Calculated properties

zinc-blende InP, Na interstitial migration, path: the lowest for long-range travel, charge +1 / hybrid DFT (HSE06) / migration barrier: 0.91 eV
LuSi (space group Cmcm), Si on Lu's site paired with one Lu vacancy / RPBE (remark: the same calculation in r2SCAN missed its lab check on diffusion in compounds; its lowest form is 2 × Lu vacancy plus Si interstitial; a lower path may exist) / a-axis diffusion barrier: 1.50 eV / Ea for diffusion ∥ a, including the formation energy, stoichiometric material at 300 °C: 5.67 eV / migration energy along a, referenced to the lowest-energy metastable state on the migration path: 1.44 eV / saddle-point energy relative to the unreconstructed defect, along a: 1.50 eV / migration energy along the b axis: 1.81 eV / total diffusion barrier along the b axis including defect formation, at stoichiometry and 300 °C: 5.97 eV
the W adatom on bcc W(310), ideal cut / RPBE (remark: the same calculation in r2SCAN missed its lab check) / activation energy for migration along [001]: 1.90 eV / sum of the formation and migration energies for diffusion along [001]: 2.15 eV / Em (⊥ [001]): 2.75 eV / diffusion activation energy EA ⊥ [001] (formation plus migration): 3.00 eV
IrO2 (space group P4_2/mnm), vacancy-mediated Al diffusion, on the Ir sublattice, in a pair with one Ir vacancy / RPBE on r2SCAN geometries (remark: not checked against measurements; activation energies built on it missed their lab check) / diffusion barrier along [001]: 4.10 eV / upper bound on the barrier to 3D long-range migration, Em: 4.21 eV
fcc Cu, O interstitial migration, path: the lowest for long-range travel / RPBE / migration barrier: 0.48 eV
Ti2AlN (space group P63/mmc), W migration by the vacancy mechanism, on Al's site, paired with a vacancy of Al / RPBE on r2SCAN geometries (remark: not checked against measurements; activation energies built on it missed their lab check) / Em in the (001) plane: 1.02 eV / E_saddle,max (solute hops) − E_min (solute–vacancy pair): 1.02 eV
ZrN (space group Fm-3m), Si migration by the vacancy mechanism, on N's site, paired with a vacancy of N / optB86b-vdW on r2SCAN geometries (remark: not checked against measurements; activation energies built on it missed their lab check) / activation energy for migration in three dimensions: 3.41 eV / E_saddle,max (solute hops) − E_min (solute–vacancy pair): 3.35 eV
Al (space group Fm-3m), V(Al)-mediated Ge(Al) diffusion, path: the lowest for long-range travel / DFT (PBEsol) / migration barrier: 0.65 eV
hcp Co (space group P63/mmc), Ti migration by the vacancy mechanism, path: the lowest for long-range travel, on Co's site, paired with a vacancy of Co / RPBE / migration barrier: 0.97 eV
TiAl2 (space group Cmmm), V(Ti), with b the longer of the a and b axes / RPBE (remark: the same calculation in r2SCAN missed its lab check on diffusion in compounds; a lower path may exist; uses lower magnetic states in which it wasn't relaxed) / Em along c: 2.99 eV / activation energy for diffusion along c (formation + migration), stoichiometric crystal at 300 °C: 4.25 eV / Em (∥ c) from the lowest metastable minimum on the path: 2.08 eV
Zr (space group P6_3/mmc), vacancy-mediated Ta diffusion, on the Zr sublattice, in a pair with one Zr vacancy / optB86b-vdW on r2SCAN geometries (remark: not checked against measurements) / Em in the (001) plane: 0.83 eV / upper bound on the barrier to 3D long-range migration, Em: 1.05 eV / E_saddle,max (solute hops) − E_min (solute–vacancy pair): 0.83 eV / solute–vacancy binding energy (positive = attractive): 0.06 eV
Al3Ti (space group I4/mmm), vacancy-mediated Ag diffusion, on the Al sublattice, in a pair with one Al vacancy / PBEsol on r2SCAN geometries (remark: not checked against measurements; activation energies built on it missed their lab check) / Em in the (001) plane: 1.18 eV / upper bound on the barrier to 3D long-range migration, Em: 1.82 eV / E_saddle,max (solute hops) − E_min (solute–vacancy pair): 1.18 eV
rhombohedral AlLaO3, Cu interstitial migration, path: the lowest for long-range travel, charge +2 / DFT (PBEsol) (remark: not checked against measurements) / migration barrier: 1.90 eV
MoSi2 (space group I4/mmm), Na interstitial migration / optB86b-vdW on r2SCAN geometries (remark: not checked against measurements) / Em in the (001) plane: 1.99 eV / activation energy for migration in three dimensions: 3.04 eV
NiSi (space group Pnma), Co migration by the interstitial mechanism, axes b < a < c / DFT (r2SCAN) (remark: not checked against measurements) / Em in the (100) plane: 2.49 eV / activation energy for migration in three dimensions: 2.72 eV / solution energy at the highest saddle point, relative to bulk Co: 3.23 eV / ΔE (true interstitial − most stable form, on a host atom's site): 0.36 eV / migration barrier for purely interstitial diffusion, without occupying a host lattice site: 2.43 eV
HfSi (space group Pnma), Si(i) / RPBE (remark: the same calculation in r2SCAN missed its lab check on diffusion in compounds) / a-axis diffusion barrier: 0.96 eV / Ea for diffusion ∥ a, including the formation energy, stoichiometric material at 300 °C: 5.40 eV / migration energy along the b axis: 1.53 eV / total diffusion barrier along the b axis including defect formation, at stoichiometry and 300 °C: 5.97 eV / Em along c: 1.53 eV / activation energy for diffusion along c (formation + migration), stoichiometric crystal at 300 °C: 5.97 eV
RuAl (space group Pm-3m), Cu migration by the vacancy mechanism, on Ru's site, paired with a vacancy of Ru / optB86b-vdW on r2SCAN geometries (remark: not checked against measurements; an upper bound; activation energies built on it missed their lab check) / activation energy for migration in three dimensions: 2.32 eV / E_saddle,max (solute hops) − E_min (solute–vacancy pair): 1.78 eV
4H-SiC (space group P6_3mc), Cl interstitial migration, path: the lowest for long-range travel within one plane, charge +1 / DFT (PBEsol) (remark: not checked against measurements) / migration barrier: 1.83 eV / migration volume ΔVm = ∂Em/∂P: 2.1 Å3 / dE_m/dε for in-plane biaxial strain, (001) plane (ε > 0 in tension): -313 meV/% / lowest (signed) strain coefficient of the migration energy among orientations, under uniaxial tension along [100]: -182 meV/% / highest change in migration barrier per unit tensile strain over all orientations, uniaxial stress along [100]: -4 meV/%
diffusion of the Ni self-interstitial along the Σ7 (321)[-111] symmetric tilt grain boundary in CsCl-type NiAl / DFT (PBEsol) (remark: not checked against measurements) / migration energy barrier in the [-111] direction: 0.57 eV
isolated Al adatom on tetragonal D0_22 Al3Hf(101) with Al termination, lowest-energy termination, no surface reconstruction / DFT (PBEsol) (remark: the same calculation in r2SCAN missed its lab check on pure metals' adatoms) / activation energy for migration along [010]: 0.25 eV / Q∥ (E_f + Em) for diffusion parallel to [010], stoichiometric crystal at 300 °C: 1.13 eV / Em (⊥ [010]): 0.33 eV / effective diffusion barrier across [010], formation energy plus migration barrier, stoichiometric crystal at 300 °C: 1.21 eV
TaN (space group P-6m2), Co interstitial migration / optB86b-vdW on r2SCAN geometries (remark: not checked against measurements) / activation energy for migration in three dimensions: 4.23 eV / solution energy at the highest saddle point, relative to bulk Co: 10.56 eV
NbN (space group P-6m2), vacancy-mediated W diffusion, on the Nb sublattice, in a pair with one Nb vacancy / HSE06 on r2SCAN geometries (remark: not checked against measurements; a hybrid on so coarse a k-mesh is unreliable in a metal; activation energies built on it missed their lab check) / diffusion barrier along [001]: 3.34 eV
diamond cubic Si (space group Fd-3m), V(Si)-mediated As(Si) diffusion, path: the lowest for long-range travel, charge 0 / DFT (r2SCAN) / migration barrier: 1.14 eV
diffusion of the Al vacancy in bulk CoAl / DFT (PBEsol) (remark: the same calculation in r2SCAN missed its lab check; not relaxed in its magnetic state; a lower path may exist) / migration energy: 2.36 eV
Ta2N (space group P-31m), vacancy-mediated Ru diffusion, on the Ta sublattice, in a pair with one Ta vacancy / optB86b-vdW on r2SCAN geometries (remark: not checked against measurements; activation energies built on it missed their lab check) / Em in the (001) plane: 3.31 eV / upper bound on the barrier to 3D long-range migration, Em: 3.54 eV / E_saddle,max (solute hops) − E_min (solute–vacancy pair): 2.86 eV
Al surface vacancy on Al/Sc-terminated L1_2-Al3Sc(100), lowest-energy termination, no surface reconstruction / DFT (r2SCAN) (remark: this method missed its lab check on pure metals' adatoms; uses lower magnetic states in which it wasn't relaxed) / migration barrier: 2.69 eV / diffusion activation energy including the defect formation energy, for the stoichiometric crystal at 300 °C: 3.80 eV
fcc Ir (space group Fm-3m), V(Ir)-mediated Ge(Ir) diffusion, path: the lowest for long-range travel / RPBE / migration barrier: 2.06 eV
TiC (space group Fm-3m), Mg interstitial migration / DFT (r2SCAN) (remark: not checked against measurements) / activation energy for migration in three dimensions: 1.93 eV / solution energy at the highest saddle point, relative to bulk Mg: 9.57 eV / ΔE (true interstitial − most stable form, on a host atom's site): 0.64 eV / migration barrier for purely interstitial diffusion, without occupying a host lattice site: 1.29 eV
titanium monovacancy on the mixed silicon–titanium termination of FeB-type TiSi(001), lowest-energy termination, no surface reconstruction / RPBE (remark: the same calculation in r2SCAN missed its lab check on pure metals' adatoms; uses lower magnetic states in which it wasn't relaxed; this ideal face wouldn't be stable in equilibrium) / activation energy for migration along [010]: 1.64 eV / Q∥ (E_f + Em) for diffusion parallel to [010], stoichiometric crystal at 300 °C: 2.42 eV
PdSi (space group Pnma), Pd(i) / DFT (r2SCAN) (remark: this method missed its lab check on diffusion in compounds) / a-axis diffusion barrier: 1.54 eV / Ea for diffusion ∥ a, including the formation energy, stoichiometric material at 300 °C: 3.63 eV / migration energy along the b axis: 1.35 eV / total diffusion barrier along the b axis including defect formation, at stoichiometry and 300 °C: 3.45 eV / Em along c: 1.54 eV / activation energy for diffusion along c (formation + migration), stoichiometric crystal at 300 °C: 3.63 eV
HfO2 (space group Pca21), Sn migration by the interstitial mechanism, path: the lowest for long-range travel along one line, charge +4 / DFT (r2SCAN) (remark: depends on the cell's size; not checked against measurements) / migration barrier: 2.59 eV / migration volume ΔVm = ∂Em/∂P: -1.9 Å3 / dE_m/dε for in-plane biaxial strain, (001) plane (ε > 0 in tension): 54 meV/% / strain coefficient of the migration energy under uniaxial tension along [100]: 19 meV/%
the Si adatom on Mo/Si-terminated A15 Mo3Si(211), ideal cut, lowest-energy termination / RPBE (remark: the same calculation in r2SCAN missed its lab check on pure metals' adatoms; this ideal face wouldn't be stable in equilibrium) / Em (⊥ [01-1]): 0.98 eV